crystal, case, functional, remark, result
"clean Si(001)-2×1, strained by −1.5% in its plane", "reaction SiH2Cl2(g) → SiH2Cl* + Cl* (dissociative adsorption; the two halves go to the two atoms of one dimer) at whichever two nearby dimer atoms give the lowest path (bare Si and bare Si), 2.29 nm² cell", HSE06-D3(BJ)//r²SCAN+rVV10, r2SCAN+rVV10 missed its lab check on barriers, Ea from the adsorbed state 0.09 eV; ΔETS with reactants at infinite separation as reference -0.52 eV; ΔE‡_rev 1.96 eV; max(Ej − Ei) over all states i and later states j of the reaction path 0.09 eV
otherwise hydrogen-covered (110) surface of silicon, "reaction F* + H* → HF(g) (recombinative desorption) at two bonded surface atoms (Si-F and Ge-H), simulation cell of area 1.25 nm²", HSE06-D3(BJ)//r²SCAN+rVV10, r2SCAN+rVV10 missed its lab check on barriers, "activation energy Ea 2.79 eV; reverse activation energy relative to the adsorbed products 0.30 eV; overall barrier height including desorption, max(Ej − Ei) over all states i and later states j 2.79 eV"
α-cristobalite SiO2(101) with 4.9 single silanols per nm², "etch step (*O)3Sn(OH) + HF(g) → (*O)3SnF + H2O(g) (HF replacing OH; Sn in place of the reacting Si atom), 1.63 nm² cell", HSE06-D3(BJ)//r²SCAN+rVV10 with a CCSD(T) cluster correction, r2SCAN+rVV10 missed its lab check on barriers; a higher saddle may lie on the way; the saddle covers only a later part of the step, "Ea from the start of the path 0.22 eV; saddle-point energy relative to the separated-reactant asymptote -0.64 eV; maximum energy increase from any state to any later state along the reaction path, counting desorption 0.78 eV"
a-WO3 with 4.1 OH/nm² (W native oxide model), "reaction Ru(tmm)(CO)3 → C7H5O3Ru* + H* (by C-H scission; Ru(tmm)(CO)3 = tricarbonyl(trimethylenemethane)ruthenium), supercell area of 1.46 nm²", HSE06-D3(BJ)//r²SCAN+rVV10, r2SCAN+rVV10 missed its lab check on barriers; one patch of a glass that a learned potential made, activation barrier relative to the adsorbed state 1.85 eV; ΔE‡ relative to the separated reactants 1.21 eV
H-terminated GaN(0001)-(2×2) with N adatoms, "reaction H* + H* → H2(g) (recombinative desorption) at an adatom and the nearest rest atom (N-H and Ga-H), surface supercell of 1.05 nm²", rev-vdW-DF2//r²SCAN+rVV10, r2SCAN+rVV10 missed its lab check on barriers, forward activation energy 2.89 eV; reverse activation energy from the adsorbed products 0.23 eV
"hydroxylated monoclinic HfO2(001), with 7.6 bridging OH per nm²", "reaction O-H* + AlMe2Cl → O-AlMeCl* + CH4 (first ligand exchange), 1.06 nm² cell", HSE06-D3(BJ)//r²SCAN+rVV10, r2SCAN+rVV10 missed its lab check on barriers, Ea from the adsorbed state 0.48 eV; ΔETS with reactants at infinite separation as reference -1.92 eV; reverse activation energy from the adsorbed products 2.32 eV
non-crystalline TiO2 with 4.1 surface OH groups per square nanometer, "reaction O-H* + hexyne → O-(hexyne·H)* (hexyne = 3-hexyne), supercell area of 1.46 nm²", ωB97M-V//r²SCAN+rVV10, r2SCAN+rVV10 missed its lab check on barriers; one patch of a glass that a learned potential made; the saddle may be that of another motion, activation barrier relative to the adsorbed state 1.25 eV; ΔE‡ relative to the separated reactants 0.28 eV
Si3N4 in the amorphous state, "reaction Si-N + H2S → Si-SH + H-N of one molecule with one Si-N bond, one bond chosen for a low-lying TS, d(Si–N) = 1.82 Å, ∠Si–N–Si = 90° and 134° from this bond, 4 N on the attacked Si, 3 Si on the leaving N", PBE0-D3(BJ) on r²SCAN+rVV10 geometries, "barely checked against measurements; a learned potential made the glass; other bonds change too; probably about 0.2 eV too low, to judge by coupled cluster on molecules; the highest of 2 saddles; the molecule is no longer intact at the start", transition-state energy above the molecule's lowest state beside the bond 0.44 eV
bare Mo(110), "reaction Mo(C6H6)2 → C12H11Mo* + H* (by C-H scission) at a full inhibitor layer of (dimethylamino)trimethylsilane (bound by SiMe3(NMe2) → SiC5H14N* + ½ H2; 2.0 per nm²), 1.54 nm² cell", r²SCAN+rVV10, "not checked against measurements; an unconfirmed saddle; the inhibitors move aside, over an unknown barrier", activation barrier relative to the adsorbed state 1.03 eV
H-covered Ge(001)-2×1, "reaction Ge2H6(g) + H* → GeH3* + GeH4(g) (exchange with a surface group; the molecule's Ge atom gives one of its own H atoms to the leaving group, and takes the surface's) at a surface Ge atom, 2.56 nm² cell", HSE06-D3(BJ)//r²SCAN+rVV10, not checked against measurements, "Ea from the adsorbed state 1.70 eV; ΔETS with reactants at infinite separation as reference 1.13 eV; reverse activation energy from the adsorbed products 1.85 eV; energetic span δE, max(Ej − Ei) with state j after state i, desorption included 1.70 eV"
"model native oxide of Cu: Cu2O(100), bridging OH coverage 5.6 per nm²", "reaction O-H* + Hf(NO3)4 → O-Hf(NO3)3* + HNO3, supercell area of 1.43 nm²", r²SCAN+rVV10, this method missed its lab check on barriers, activation barrier relative to the adsorbed state 0.55 eV; ΔE‡ relative to the separated reactants -1.35 eV
hydrogen-terminated Si(001)-2×1 surface with one carbon atom just beneath the reaction site, "reaction Si2H6(g) + H* → SiH3* + SiH4(g) (exchange with a surface group; the molecule's Si atom gives one of its own H atoms to the leaving group, and takes the surface's) at a surface Si atom, surface supercell of 2.36 nm²", HSE06-D3(BJ)//r²SCAN+rVV10, not checked against measurements, "Ea from the adsorbed state 1.92 eV; ΔETS with reactants at infinite separation as reference 1.44 eV; reverse activation energy from the adsorbed products 1.93 eV; energetic span δE, max(Ej − Ei) with state j after state i, desorption included 1.92 eV"
H-covered AlN(0001), "reaction GaCH3(g) + H* → GaH(CH3)* (insertion in a surface bond) at a surface Al atom, H on three top atoms in four, 1.00 nm² cell", RPBE//r²SCAN+rVV10, not checked against measurements; the saddle may be that of another motion, Ea from the adsorbed state 1.41 eV; ΔETS with reactants at infinite separation as reference -0.65 eV
bare NiO(100), "etch step HBr(g) → Br (on 1 Ni) + H (on 1 O) (HBr splitting its H-Br bond, starting over Ni and O), 1.38 nm² cell", r²SCAN+rVV10, not checked against measurements; no Hubbard U; no saddle was found, Ea from the initial state of the path 0.00 eV